We ran ωB97M-V/SMD//B3LYP-D4 on the third intermediate in the aqueous cleavage of the Si-N bond of Si(NH2)2-NH in the ring Si(NH2)2NH(SiH2NH) (a cluster model of silicon nitride) by acid hydrolysis with H3O⁺ (3 further explicit waters, etchant at 1 mol/L, associative path; at this point: adduct) and found that its Si–N(leaving group) Wiberg bond index is 0.62, its IAO charge on the central Si atom is 1.74 e, its intrinsic atomic orbital (IAO) charge of the departing nitrogen is -1.18 e and its Wiberg bond index (WBI) for the new Si-O bond is 0.76.
When the third transition state in the aqueous cleavage of the Si-N bond of Si(NH2)2(OH)-NHSiH3 (a cluster model of silicon nitride) by HF with H3O⁺ (3 further explicit waters, etchant at 1 mol/L, its parts already together, associative path; at this point: Si-O forms) is calculated with ωB97M-V/SMD//B3LYP-D4, the Si–N(leaving group) Wiberg bond index is 0.74, the IAO charge on the central Si atom is 1.84 e, the intrinsic atomic orbital (IAO) charge of the departing nitrogen is -1.21 e and the WBI of the forming Si–O bond is 0.08.
We ran ωB97M-V/SMD//B3LYP-D4 on the third transition state in the aqueous cleavage of the Si-N bond of SiH(NH2)2-NHSiH3 (a cluster model of hydrogen-rich nitride or polysilazane) by OH⁻ (3 further explicit waters, etchant at 1 mol/L, associative path; at this point: Si-N breaks) and found that its Si–N(leaving group) Wiberg bond index is 0.17, its IAO charge on the central Si atom is 1.51 e and its intrinsic atomic orbital (IAO) charge of the departing nitrogen is -0.99 e.
When the first transition state in the aqueous cleavage of the Si-N bond of SiF3-N(SiH3)2 (a cluster model of silicon nitride) by HF with H3O⁺ (3 further explicit waters, etchant at 1 mol/L, its parts already together, associative path; at this point: Si-F forms and H transfer) is calculated with ωB97M-V/SMD//B3LYP-D4, the Si–N(leaving group) Wiberg bond index is 0.81, the IAO charge on the central Si atom is 2.03 e, the intrinsic atomic orbital (IAO) charge of the departing nitrogen is -1.35 e and the WBI of the forming Si–F bond is 0.14.
When the third transition state in the aqueous cleavage of the Si-N bond of Si(OSiH3)(NH2)2-NHSiH3 (a cluster model of silicon oxynitride) by F⁻ (3 further explicit waters, etchant at 1 mol/L, associative path; at this point: Si-N breaks) is calculated with ωB97M-V/SMD//B3LYP-D4, the Si–N(leaving group) Wiberg bond index is 0.06, the IAO charge on the central Si atom is 1.89 e and the intrinsic atomic orbital (IAO) charge of the departing nitrogen is -1.04 e.
We ran ωB97M-V/SMD//B3LYP-D4 on the first transition state in the aqueous cleavage of the Si-N bond of Si(NH2)3-NH2 (a cluster model of silicon nitride) by two HF (3 further explicit waters, etchant at 1 mol/L, its parts already together, associative path; at this point: Si-F forms) and found that its Si–N(leaving group) Wiberg bond index is 0.52, its IAO charge on the central Si atom is 1.75 e, its intrinsic atomic orbital (IAO) charge of the departing nitrogen is -0.79 e and its WBI of the forming Si–F bond is 0.19.
When the fifth intermediate in the aqueous cleavage of the Si-N bond of SiH(NH2)2-NHSiH3 (a cluster model of hydrogen-rich nitride or polysilazane) by acid hydrolysis with H3O⁺ (3 further explicit waters, etchant at 1 mol/L, associative path; at this point: adduct) is calculated with ωB97M-V/SMD//B3LYP-D4, the Si–N(leaving group) Wiberg bond index is 0.42, the IAO charge on the central Si atom is 1.53 e and the intrinsic atomic orbital (IAO) charge of the departing nitrogen is -0.94 e.
When the second transition state in the aqueous cleavage of the Si-N bond of Si(NH2)(OH)2-NHSiH3 (a cluster model of silicon nitride) by H3PO4 (3 further explicit waters, etchant at 1 mol/L, associative path; at this point: H transfer) is calculated with ωB97M-V/SMD//B3LYP-D4, the Si–N(leaving group) Wiberg bond index is 0.61, the IAO charge on the central Si atom is 1.82 e and the intrinsic atomic orbital (IAO) charge of the departing nitrogen is -1.07 e.